Computed values

- the gas-phase dissociative ionization e⁻ + CrOCl3 → CrCl3 + O⁺ + 2 e⁻: ωB97M-V//ωB97X-D3(BJ) (remark: not checked against measurements; unsure, as CCSD(T) disagrees) minimum energy thermochemically required for the reaction at 0 K 17.32 eV
- elementary step COOH* → CO2* + H* at the Ni/Si-terminated (111) surface of NiSi: harmonic transition-state theory on optB88-vdW//rev-vdW-DF2 (remark: the same calculation in rev-vdW-DF2 missed its lab check on barriers) log10 k_fwd (s⁻¹) at 200 °C 7.2, log10 k_fwd (s⁻¹) at 300 °C 8.2, log10 k_fwd (s⁻¹) at 400 °C 8.9, lg(k_rev/s⁻¹) at 300 °C, site-normalised, unit coverages 1.3
- β-Si3N4 in P63/m, interstitial Si, charge -3, spin 1/2, about C3h symmetry, nucleus: Si with 4 N at 1.81 to 1.94 Å and 1 Si at 2.34 Å, 2.34 Å from the atom with the most spin, mean of 3 alike: r2SCAN on HSE06 geometries (remark: the isotropic part lacks core polarization) A_iso(²⁹Si) 29.2 MHz, b(²⁹Si) (A∥ = a + 2b) 1.70 MHz
- electron-induced loss of a singly charged fluorine cation from gas-phase GeF3Cl leaving neutral GeF2Cl and 2 free electrons: ωB97M-V//ωB97X-D3(BJ) (remark: not checked against measurements) minimum energy thermochemically required for the reaction at 0 K 22.60 eV
- amorphous InGaZnO4 generated with a cooling rate of 270 K/ps, O atom (neighbours Zn at 1.91 Å (which has 4 O), Zn at 1.95 Å (3 O), Zn at 2.05 Å (4 O), In at 2.23 Å (5 O); 2.68 Å from the defect) at an O vacancy (charge 0; the missing O was bonded to 2 In, 1 Ga and 1 Zn; nearest metals Ga at 1.6 Å, In at 1.9 Å, Zn at 2.0 Å, In at 2.3 Å and In at 3.6 Å), broadening width 1 eV, energies corrected to reproduce the experimental peak in ZnO: r2SCAN with half a core hole (remark: not checked against measurements; a learned potential made the glass) absolute height of the 1st of 2 peaks in the oxygen K-edge absorption spectrum 1.36 Mb, oxygen K-edge photoabsorption cross section at peak 2 of 2 0.46 Mb
- conversion of adsorbed CH3C(CH2)O and adsorbed oxygen into adsorbed CH2C(CH2)O and adsorbed OH on Ru(10-15): r2SCAN+rVV10//rev-vdW-DF2 (remark: the same calculation in rev-vdW-DF2 missed its lab check; the barrier may be too low, as DFT didn't follow the whole path) E_a relative to separately adsorbed reactants 1.42 eV
- amorphous 2:1:3 indium-gallium-zinc oxide, Zn atom (bonded to 4 O at 1.97 to 2.05 Å), quenched, defect-free, sample ID 2: r2SCAN with semicore states (remark: such values missed their lab check; a learned potential made the glass; the sign means little, as η is near 1) ⁶⁷Zn quadrupole coupling constant (C_Q) -12.0 MHz
- gas-phase adduct of CuCl with SiHCl3 preceding the silylation step that forms Cu(SiCl3) and HCl, S = 0: PBE0-D3(BJ)//ωB97X-D3(BJ) (remark: not checked against measurements) ΔH(298 K) relative to separated reactants -81.2 kJ/mol
- α-cristobalite SiO2(101) with 4.9 single silanols per nm², C atom (in CH3Al; bonded to 3 H and Al) of the adsorbed product of the step O-AlMe2* + H → O-AlMe* + CH4 (earlier: AlMe3 monomer binds at O-H and loses Me as CH4), coverage 0.61 per nm²: r2SCAN+rVV10 (remark: the product may have lower forms) minimum C–H bond length 1.09 Å, longest C–H bond length 1.10 Å, d_C-Al 1.97 Å, perpendicular height above the outermost heavy atom of the adsorbate-free substrate 1.8 Å
- amorphous 5:1:6 indium-gallium-zinc oxide, O atom (bonded to 2 In and 2 Zn; 3.04 Å from the defect) at an O vacancy (charge 0; the missing O was bonded to 3 In; nearest metals In at 1.3 Å, In at 2.2 Å, In at 3.0 Å, Zn at 3.3 Å and In at 3.3 Å): LAK on r2SCAN geometries (remark: such values missed their lab check; a learned potential made the glass; includes a lasting rearrangement of the glass) electric quadrupole coupling constant C_Q of the O-17 nucleus -1.59 MHz
- elemental tantalum in Im-3m, zirconium on a lattice site (Zr_Ta): r2SCAN meta-GGA (remark: the same calculation in PBEsol missed its lab check) defect relaxation volume 4.0 Å³, formation energy sensitivity to equibiaxial tensile strain in the (110) plane, ∂E_form/∂ε -48 meV/%, strain coefficient of the formation energy for uniaxial stress along [100], tension positive -13 meV/%
- bare RuAl(110), Al atom (bonded to 3 C, and to 2 Ru and Al of the surface) of intact adsorbed AlEt3, coverage 1.00 per nm²: r2SCAN+rVV10 minimum Al–C bond length 2.00 Å, longest Al–C bond length 2.20 Å, minimum Al–Ru bond distance to the substrate 2.50 Å, d_max(Al–Ru_surf) 2.67 Å, Al–Al bond length to the surface 2.69 Å, perpendicular height above the outermost heavy atom of the adsorbate-free substrate 2.1 Å
- F-43m InAs containing 6.6×10²⁰ cm⁻³ of Mg_In defects (3.7% of In sites), periodically repeated neutral impurity, at the pure host's r2SCAN+rVV10 lattice constants, SOC not included: LAK on r2SCAN geometries (remark: not checked against measurements) Fermi energy measured down from the top of the valence band in the dopant-free host with as many holes and a uniform neutralizing background 0.195 eV
- free-standing (010) slab of polar orthorhombic (Pca21) ZrO2 with 5 cation layers, polar axis along c, clean surfaces: LDA on r2SCAN+rVV10 geometries (remark: not checked against measurements; it may have no barrier to the lower form; only metastable) surface energy (mean of both faces) 2.2 J/m^2, energy above the bulk monoclinic (P21/c) polymorph 778.8 meV per cation, absolute vacuum-level difference between the two surfaces 0.05 eV
- rutile-based superlattice of TiO2 and ZrO2 layered parallel to the (001) plane, 1 and 1 cation planes in turn, stress-free, space group Cmc21, the ideal rutile cell's axes a ≤ b: DFT (PBEsol) (remark: the same calculation in PBEsol on the r2SCAN+rVV10 structure missed its lab check) high-frequency dielectric constant along a 5.70, clamped-ion permittivity along the b axis 5.70, optical permittivity ε_∞ along c 6.06
- amorphous Al2O3 film surface with an areal OH density of 7.2/nm², reaction phenol → OPh* + H* (by O-H scission), 1.11 nm² supercell: HSE06-D3(BJ)//r2SCAN+rVV10 (remark: r2SCAN+rVV10 missed its lab check on barriers; a lower path may exist; includes a surface proton's move; one patch of a glass that a learned potential made; the slab has a lower form) energy barrier with respect to the adsorbed state 0.91 eV